Computed values

Task: estimate the r2SCAN+SOC result for La3PdSn3Ge2 in P-62m.
Answer: average DOS within approximately ±0.2 eV of the Fermi level 0.531 states/eV per atom

Task: estimate the BEEF-vdW result for Sc7TaAg4Zn4 in I4/mmm (middle pair) (remark: doubtful: it includes the strain energy of another functional's geometry).
Answer: defect pairing energy (negative when pairing is favourable) -0.158 eV

Q: What does HSE06 hybrid DFT give for a neutral Cs monovacancy in CsGaSe2 in C2/c (32-atom cell)?
A: The calculated largest energy gap near the Fermi level is 3.503 eV and the calculated ε(lowest unoccupied) − ε(highest occupied) is 0.000 eV.

Task: estimate the DFT-LDA result for a sheet of Ca2MnI6 in P-31m (2 layers).
Answer: magnetic moment per atom 0.6 μB/atom

Task: estimate the HSE06 hybrid DFT result for a neutral Fe monovacancy in BFN (Ba2FeNbO6) in Fm-3m (40-atom cell) (remark: not the ground state; doubtful: the moment doesn't fit the electron count, so bands are partly filled on this k-mesh).
Answer: calculated largest energy gap near the Fermi level 1.595 eV, calculated ε(lowest unoccupied) − ε(highest occupied) 0.000 eV, net magnetic moment of the simulation cell (spin only) 14.25 μB and maximum local spin moment 4.024 μB

Task: estimate the WC result for ordered Mg0.125Cd0.625Hg0.25Se in Cm (remark: doubtful: it includes the strain energy of another functional's geometry).
Answer: formation energy per atom -0.6 eV/atom

Task: estimate the DFT (PBEsol) result for Mn2Sn3O8 in C2/m.
Answer: bulk elastic modulus 126 GPa

Task: estimate the CAM-B3LYP result for Ru substituting for Ti in Cs2TlTiCl6 in Fm-3m (1 in 4) (remark: doubtful).
Answer: calculated largest energy gap near the Fermi level 2.893 eV, calculated ε(lowest unoccupied) − ε(highest occupied) 2.893 eV and net magnetic moment of the simulation cell (spin only) 2 μB

Q: What does r2SCAN meta-GGA give for P substituting for O (site 3 of 4) in MgZn3O4 in Pmc21 (1 in 16) (remark: doubtful)?
A: The net magnetic moment of the simulation cell (spin only) is 1 μB.

Task: estimate the DFT (PBEsol) result for Nb2MoAl3N6 in P3m1.
Answer: average DOS within approximately ±0.4 eV of the Fermi level 0.504 states/eV per atom

Task: estimate the HSE06 hybrid DFT result for the (100) surface of CaAg3In in I4mm (10.3 Å film).
Answer: calculated band gap 0.0 eV

Q: What does SCAN+rVV10 give for a neutral P-on-As antisite in AlB2PAs2 in Imm2 (30-atom cell, from the pure elements) (remark: doubtful: it includes the strain energy of another functional's geometry)?
A: The ΔE_f is -0.4 eV.

Task: estimate the DFT-LDA result for Pb incorporated on the In sublattice in NaInSe2 in R-3m (1 in 7) (remark: doubtful).
Answer: net magnetic moment of the simulation cell (spin only) 0.005 μB and maximum local spin moment 0.001 μB

Q: What does DFT (PBEsol) give for the (001) surface plane of ScHfZr2 in Pnma (6.4 Å film)?
A: The average DOS within approximately ±0.2 eV of the Fermi level is 1.125 states/eV per atom.

Q: What does r2SCAN meta-GGA give for the (110) surface plane of Mg3La4Y in P4/mmm (5.4 Å film)?
A: The calculated band gap is 0.0 eV.

Task: estimate the r2SCAN+D4 result for the (10-10) surface plane of Na6OTe2 in P-3m1 (11.8 Å film).
Answer: E_vac − E_CBM 2.9 eV